Crystal & Space group & System & Method & Remark & Result \\
\hline
Ga3AlN4 & Cm & interstitial N, in the growth that favours it most & r2SCAN with HSE06 band edges & - & charge-state +3 formation energy (E$_F$ at the VB maximum) 3.43 eV; charge-state +2 formation energy (E$_F$ at the VB maximum) 3.38 eV; charge-state +1 formation energy (E$_F$ at the VB maximum) 3.73 eV; charge-state 0 formation energy (E$_F$ at the VB maximum) 5.83 eV; charge-state -1 formation energy (E$_F$ at the VB maximum) 8.55 eV \\
monoclinic calcium tin oxide (Ca$_2$Sn$_3$O$_8$) & C2/m, no. 12 & (001) face, top layer O, then O and 2 Sn, from the bulk band edges & DFT (r2SCAN) & - & ionisation energy 7.5 eV \\
(100)-oriented monoclinic Tl$_2$Au$_2$P$_2$Se$_6$ surface & C2/m, no. 12 & top layer Tl, then Se and 2 Se, from the bulk band edges & r2SCAN+rVV10 & - & electron affinity 3.8 eV \\
orthorhombic lithium lanthanum nickel oxide (LiLa$_4$NiO$_8$) & Cmmm, no. 65 & (131) face, top layer half a layer of O, then 2 La & r2SCAN+U & - & calculated electronic band gap of the surface 1.77 eV \\
tetragonal ordered Mg$_{0.5}$Hg$_{0.5}$SnAs$_2$ & I$\bar{4}$, no. 82 & vacancy on the As sublattice (V$_{\mathrm{As}}$) & r2SCAN+rVV10 with HSE06 band edges & further charges may be stable & number of unpaired electrons in the 0 charge state 1; number of unpaired electrons in the -1 charge state 0.00 \\
(100)-oriented tetragonal Tb-Al compound Tb$_3$Al$_2$ surface & P4$_2$/mnm, no. 136 & top layer 2 Tb, then 2 Al & DFT (r2SCAN) & - & work function 3.1 eV \\
trigonal Pb$_3$Ga$_3$Ge$_2$SbO$_{14}$ & P321, no. 150 & Pb diffusion via vacancies, ion charge: 2, path: the easiest & r2SCAN on a learned potential's paths & - & migration energy barrier 1.78 eV \\
CdSb-type ZnAs & - & N substituting for As (N$_{\mathrm{As}}$), in the growth that favours it most & r2SCAN with HSE06 band edges & - & charge-state 0 formation energy (E$_F$ at the VB maximum) 2.60 eV; charge-state -1 formation energy (E$_F$ at the VB maximum) 3.65 eV; charge-state -2 formation energy (E$_F$ at the VB maximum) 4.04 eV \\